First-principles data

compound, case, functional, remark, result
a shorted capacitor of polar (Pca21) ZrO2 (001) between O-ended IrO2(100) electrodes, "8 cation planes thick, rutile IrO2 strained to fit the film, single domain, polarization counted from cubic fluorite, polarized from bottom to top, with one O moved from the film's outermost layer into the electrode at the top interface, one per 80 Å², neutral cell", r2SCAN+rVV10, "not checked against measurements; an electrode reconstructed; the film didn't stay uniform, so its phase and any polarization are only the starting ones", number of electrons that the defect gives the bottom electrode's own atoms (Bader) 0.11; number of electrons that the defect gives the top electrode's own atoms (Bader) 0.34; Bader charge of the moved O -0.40 e; depth of the moved O past the electrode's first metal plane 1.29 Å
Si-I, "substitutional Sb atom paired with N in an interstitial position (Sb_Si–N_i), most favourable atomic arrangement for each defect charge", r²SCAN, -, "relaxation volume (charge 0) 19.0 Å³; slope of the formation energy with tensile biaxial strain in the (001) plane (charge 0, minimum over orientations) -174 meV/%; slope of the formation energy with tensile biaxial strain in the (001) plane (charge 0, maximum over orientations) -89 meV/%; slope of the formation energy with tensile strain under uniaxial stress along [110] (charge 0, minimum over orientations) -120 meV/%; slope of the formation energy with tensile strain under uniaxial stress along [110] (charge 0, maximum over orientations) -16 meV/%"
w-AlN, "Zr on the Al site paired with a N vacancy (Zr_Al–V_N), charge 0, spin 1, about Cs symmetry, nucleus: Al with 3 N at 1.90 to 1.92 Å, 2.93 Å from the atom with the most spin, mean of 2 alike", DD-PBE0 on HSE06 geometries, the isotropic part lacks core polarization, isotropic ²⁷Al hyperfine coupling a 82.1 MHz; axial ²⁷Al hyperfine coupling b (A∥ = a + 2b) 7.69 MHz
reaction Ni(dmap)2* → Ni(dmap)* + dmap* on Ni/Si-terminated NiSi(111) precovered with 3.9 CH3 per nm², "1.54 nm² cell, dmap: 1-dimethylamino-2-propoxide", r2SCAN+rVV10//rev-vdW-DF2, "the same calculation in rev-vdW-DF2 missed its lab check on clean surfaces' barriers; the barrier may be far too high, as the path may not begin at the reactant's lowest pose; the saddle has no imaginary mode on a rigid slab; the layer rearranges into a higher form than its reference, and a lower one may exist; the clean surface was searched harder than the layer; DFT didn't follow the whole path", "energy of the transition state less that on the clean surface, both relative to the gas 4.28 eV"